* a-La2O3-MgO-HfO2 (molar ratio 50.4:34.6:15): r2SCAN with HSE06's shift (remark: a learned potential made the glass) calculated Tauc gap 5.05 eV, optical constant n at 633 nm 2.034
* a-ZrO2-Sc2O3 (molar ratio 90.7:9.3): r2SCAN with HSE06's shift (remark: a learned potential made the glass) calculated Tauc gap 5.12 eV, optical constant n at 633 nm 2.181
* a-Te70Ga23Sb7: r2SCAN+rVV10 (remark: a learned potential made the glass) ρ 5.525 g/cc, elastic modulus 24.6 GPa, mean coordination number ⟨r⟩ 2.88, average nearest-neighbor bond length 2.733 Å, formation energy per atom -0.151 eV/atom
* amorphous Sn39In37Ge24 oxide: r2SCAN+rVV10 (remark: a learned potential made the glass) ρ 6.130 g/cc, elastic modulus 104 GPa, average coordination number of the cations 5.47, average nearest-neighbor bond length 2.048 Å, formation energy per atom -1.75 eV/atom
* amorphous Hf51Al34Si15 oxide: r2SCAN (remark: a learned potential made the glass) static relative permittivity ε_r 12.5
* a-Hf0.72Si0.19Zr0.09O0.8N0.8: r2SCAN+rVV10 (remark: a learned potential made the glass) ρ 8.502 g/cc, elastic modulus 166 GPa, average coordination number of the cations 5.64, average nearest-neighbor bond length 2.087 Å, formation energy per atom -2.56 eV/atom
* a-Se39Ge32As29: r2SCAN with HSE06's shift (remark: a learned potential made the glass; this method failed a lab check: Tauc gap, between like materials) calculated Tauc gap 1.05 eV
* a-Se56As35Ge9: r2SCAN+rVV10 (remark: a learned potential made the glass) ρ 4.351 g/cc, elastic modulus 15.2 GPa, mean coordination number ⟨r⟩ 2.54, average nearest-neighbor bond length 2.423 Å, formation energy per atom -0.0689 eV/atom